Within r2SCAN meta-GGA, an O atom (of a hydroxyl; neighbours In at 2.20 Å (which has 6 O), In at 2.24 Å (5 O), In at 2.26 Å (5 O); H at 0.980 Å; 0.98 Å from the defect) at interstitial H (charge +1; as a hydroxyl; nearest metals Zn at 2.5 Å, Ga at 2.6 Å, In at 2.6 Å, In at 2.7 Å and In at 2.7 Å) in amorphous In-Ga-Zn oxide (In:Ga:Zn = 2:3:1) (remark: such values missed their lab check; a learned potential made the glass) is found to have a nuclear quadrupole coupling constant C_Q of ¹⁷O of -5.28 MHz and an electric field gradient asymmetry parameter of 0.21.
Within r2SCAN meta-GGA, an O atom (bonded to 3 Ga; 3.00 Å from the defect) at an O vacancy (charge 0; the missing O was bonded to 3 Ga; nearest metals Ga at 1.4 Å, Ga at 1.7 Å, Ga at 2.3 Å, Ga at 3.3 Å and Ga at 3.4 Å) in am-Ga₂O₃ (remark: such values missed their lab check; a learned potential made the glass; includes a lasting rearrangement of the glass) is found to have a nuclear quadrupole coupling constant C_Q of ¹⁷O of 5.08 MHz and an electric field gradient asymmetry parameter of 0.50.
An O atom (bonded to 2 In and 1 Ga; 3.22 Å from the defect) at interstitial H (charge +1; as a hydroxyl; nearest metals In at 2.4 Å, In at 2.6 Å, In at 2.6 Å, In at 2.8 Å and In at 2.9 Å) in amorphous In-Ga-O with In:Ga = 3:1 was studied in LAK on r2SCAN geometries (remark: such values missed their lab check; a learned potential made the glass), where its nuclear quadrupole coupling constant C_Q of ¹⁷O equals 4.58 MHz.
Within LAK on r2SCAN geometries, an O atom (bonded to 1 In and 2 Ga; 3.00 Å from the defect) at an O vacancy holding one H (charge +1; as H on metal; the missing O was bonded to 1 In and 2 Ga; nearest metals Ga at 1.6 Å, In at 2.2 Å, Ga at 2.8 Å, In at 3.4 Å and Ga at 3.6 Å) in amorphous In-Ga-O with In:Ga = 1:1 (remark: such values missed their lab check; a learned potential made the glass; includes a lasting rearrangement of the glass) is found to have a nuclear quadrupole coupling constant C_Q of ¹⁷O of 2.48 MHz.
An O atom (bonded to 1 In and 2 Ga; 2.94 Å from the defect) at an O vacancy (charge +2; the missing O was bonded to 3 Ga; nearest metals Ga at 1.6 Å, Ga at 2.4 Å, Ga at 3.1 Å, In at 3.3 Å and Ga at 3.6 Å) in amorphous In-Ga-O with In:Ga = 1:5 was studied in r2SCAN meta-GGA (remark: such values missed their lab check; a learned potential made the glass; includes a lasting rearrangement of the glass), where its nuclear quadrupole coupling constant C_Q of ¹⁷O equals 6.21 MHz and its electric field gradient asymmetry parameter equals 0.46.
Within r2SCAN meta-GGA, an O atom (bonded to 3 Ga; 3.85 Å from the defect) at an O vacancy (charge 0; the missing O was bonded to 2 Ga and 1 Zn; nearest metals Ga at 1.5 Å, Ga at 1.7 Å, Zn at 2.6 Å, Zn at 3.2 Å and Ga at 3.6 Å) in amorphous Ga-Zn-O with Ga:Zn = 2:1 (remark: such values missed their lab check; a learned potential made the glass) is found to have a nuclear quadrupole coupling constant C_Q of ¹⁷O of 5.28 MHz and an electric field gradient asymmetry parameter of 0.52.
An O atom (bonded to 4 Ga; to 3 Ga without the defect; 2.71 Å from the defect) at interstitial H (charge -1; as H on metal; nearest metals Ga at 1.5 Å, Ga at 2.6 Å, Ga at 2.6 Å, In at 2.9 Å and Zn at 3.2 Å) in amorphous mixed oxide of indium, gallium and zinc in the atomic proportions 1:4:1 was studied in r2SCAN meta-GGA (remark: such values missed their lab check; a learned potential made the glass; usually not the lowest form at this charge; includes a lasting rearrangement of the glass), where its nuclear quadrupole coupling constant C_Q of ¹⁷O equals 2.02 MHz and its electric field gradient asymmetry parameter equals 0.39.
Within LAK on r2SCAN geometries, an O atom (bonded to 4 In; 2.55 Å from the defect) at interstitial H (charge -1; as H on metal; nearest metals In at 1.8 Å, In at 2.1 Å, In at 2.8 Å, In at 3.1 Å and In at 3.2 Å) in amorphous In-Zn-O with In:Zn = 5:1 (remark: such values missed their lab check; a learned potential made the glass; usually not the lowest form at this charge) is found to have a nuclear quadrupole coupling constant C_Q of ¹⁷O of -2.09 MHz.
An O atom (bonded to 1 In and 2 Ga at 1.83 to 2.16 Å) in amorphous In-Ga oxide (In:Ga = 1:2) (defect-free, quenched sample 4) was studied in LAK on r2SCAN geometries (remark: such values missed their lab check; a learned potential made the glass), where its nuclear quadrupole coupling constant C_Q of ¹⁷O equals 4.73 MHz.
Within HSE06 on r2SCAN geometries, an O atom (bonded to 2 In and 2 Ga; 2.39 Å from the defect) at interstitial H (charge -1; as H on metal; nearest metals In at 1.8 Å, In at 1.9 Å, Zn at 3.0 Å, In at 3.2 Å and Ga at 3.2 Å) in amorphous mixed oxide of indium, gallium and zinc in the atomic proportions 3:2:1 (remark: such values missed their lab check; a learned potential made the glass; usually not the lowest form at this charge; includes a lasting rearrangement of the glass) is found to have a nuclear quadrupole coupling constant C_Q of ¹⁷O of -2.61 MHz.
An O atom (bonded to 4 Zn; 3.72 Å from the defect) (the higher in coupling of 2 such) at an O vacancy (charge +2; the missing O was bonded to 2 Ga and 1 Zn; nearest metals Ga at 2.1 Å, Zn at 2.6 Å, Zn at 3.0 Å, Ga at 3.3 Å and Zn at 3.4 Å) in amorphous Ga-Zn oxide (Ga:Zn = 1:5) was studied in r2SCAN meta-GGA (remark: such values missed their lab check; a learned potential made the glass; the sign means little, as η is near 1), where its nuclear quadrupole coupling constant C_Q of ¹⁷O equals 2.59 MHz and its electric field gradient asymmetry parameter equals 0.95.
An O atom (bonded to 3 In at 2.04 to 2.23 Å) in amorphous mixed oxide of indium, gallium and zinc in the atomic proportions 10:1:1 (defect-free, melt-quenched sample 7) was studied in r2SCAN with semicore states (remark: such values missed their lab check; a learned potential made the glass), where its nuclear quadrupole coupling constant C_Q of ¹⁷O equals 5.71 MHz.
Within LAK on r2SCAN geometries, an O atom (bonded to 1 In and 2 Ga at 1.85 to 2.23 Å) in amorphous In-Ga-Zn oxide (In:Ga:Zn = 1:2:1) (defect-free, quenched sample 6) (remark: such values missed their lab check; a learned potential made the glass) is found to have a nuclear quadrupole coupling constant C_Q of ¹⁷O of -3.55 MHz.
An O atom (neighbours In at 2.05 Å (which has 5 O), In at 2.09 Å (6 O), In at 2.29 Å (4 O); 2.26 Å from the defect) at an O vacancy with one H 3.4 Å away (charge -1; as H on metal; the missing O was bonded to 3 In and 1 Zn; the metals nearest to the vacant site are Ga at 1.6 Å, In at 1.7 Å, In at 2.4 Å, Zn at 3.0 Å and In at 3.6 Å) in amorphous In-Ga-Zn oxide (In:Ga:Zn = 2:1:1) was studied in LAK on r2SCAN geometries (remark: such values missed their lab check; a learned potential made the glass; metals trap two of the electrons, and in HSE06 such forms are almost never as stable as charge +1), where its nuclear quadrupole coupling constant C_Q of ¹⁷O equals 5.12 MHz and its electric field gradient asymmetry parameter equals 0.62.
Within LAK on r2SCAN geometries, an O atom (bonded to 2 In and 1 Zn at 1.88 to 2.09 Å) in amorphous mixed oxide of indium, gallium and zinc in the atomic proportions 2:1:3 (defect-free, melt-quenched sample 7) (remark: such values missed their lab check; a learned potential made the glass) is found to have a nuclear quadrupole coupling constant C_Q of ¹⁷O of 4.00 MHz.
An O atom (bonded to 1 In and 3 Zn; 3.28 Å from the defect) at an O vacancy with two H 4.1 and 4.2 Å away (charge 0; as two H on metals; the missing O was bonded to 4 In; the metals nearest to the vacant site are In at 2.3 Å, In at 2.6 Å, In at 2.6 Å, In at 2.8 Å and Zn at 3.0 Å) in amorphous In-Zn-O with In:Zn = 1:2 was studied in HSE06 on r2SCAN geometries (remark: such values missed their lab check; a learned potential made the glass), where its nuclear quadrupole coupling constant C_Q of ¹⁷O equals -2.39 MHz.